Simulation summary

Ca3BiSb in Pmmn, #59 was studied in r2SCAN+rVV10, where its gap slope with pressure equals -54.3 meV/GPa, its calculated gap slope with log volume equals 1.90 eV, its calculated least direct gap slope with log volume equals 1.99 eV and its hydrostatic bulk modulus equals 34.9 GPa. Within r2SCAN+rVV10, PtGeS3 in C2/m is found to have an elastic constant (C11) of 36.8 GPa, an elastic constant (C12) of 9.9 GPa, an elastic constant (C13) of 11.6 GPa, an elastic constant (C22) of 184 GPa, an elastic constant (C23) of 21.2 GPa and an elastic constant (C33) of 38.2 GPa. Within DFT-r2SCAN, LaCu8Al4 in I4/mmm, #139 is found to have a mean Bader basin volume (La) of 20.2 Å³, a mean Bader basin volume (Cu) of 16.0 Å³ and a mean Bader basin volume (Al) of 10.1 Å³. Within DFT-r2SCAN, Pt2NiAl in Cmmm, #65 is found to have a resistivity times mean free path along worst axis of 11.6 ×10⁻¹⁶ Ω m² and a spin polarisation of current of 16 %. YNiGa2 in Cmcm, #63 was studied in DFT-r2SCAN, where its absorption of a small sphere in water (400 to 700 nm) equals 17 μm²/μm³ and its absorption of a small sphere in water (700 to 1350 nm) equals 5.0 μm²/μm³. PaNCl in Pmmn, #59 was studied in r2SCAN+rVV10, where its volume equals 22.6 Å³/atom. Hf2RuGa2 in P4/mbm, #127 was studied in DFT-r2SCAN, where its site moments (Ru) equals 0.34 μB. C26H10F2N4S2 in P-1 was studied in r2SCAN+rVV10, where its distance to the next valence band equals 0.43 eV. Within DFT-HSE06, Ba3Ir(CN)3 in P6_3/m, #176 is found to have a calculated least direct gap of 1.71 eV, a calculated band gap with spin-orbit coupling of 1.14 eV and a calculated least direct gap with spin-orbit coupling of 1.72 eV. Li4RaN2 in I41/amd was studied in r2SCAN shifted to the HSE06 gap, where its calculated onset above band gap equals 0.47 eV, its onset of direct absorption at 10 per μm equals 2.47 eV, its direct absorption at 589 nm equals 5.7 per μm and its efficiency of an ideal solar cell 0.5 μm thick by direct absorption equals 19.4 %. La3GeN in P4/mbm was studied in r2SCAN+rVV10, where its plasma frequency equals 3.11 eV, its rms Fermi velocity equals 4.04 ×10⁵ m/s, its resistivity times mean free path equals 21.7 ×10⁻¹⁶ Ω m², its lowest plasma frequency equals 2.92 eV, its highest plasma frequency equals 3.46 eV and its resistivity times mean free path along best axis equals 17.4 ×10⁻¹⁶ Ω m². Sr2Pt4ZnAl3 in P-4m2 was studied in DFT-r2SCAN, where its bulk modulus equals 104 GPa.